DFT results

low-density a-InGaZnO₄ (ρ = 4.75 g/cm³), O atom (bonded to 1 Ga and 2 Zn; 3.46 Å from the defect) at an O vacancy (charge 0; the missing O was bonded to 2 In and 1 Zn; nearest metals Zn at 1.6 Å, In at 1.9 Å, In at 2.5 Å, Ga at 3.0 Å and Ga at 3.5 Å); r²SCAN (remark: not checked against measurements; a learned potential made the glass; with the core hole its sign may differ); initial-state contribution to the O 1s binding energy shift from the average over O atoms in the defect-free film: -0.29 eV; initial-state O 1s core-level binding energy shift relative to the same atom in the defect-free structure: -0.18 eV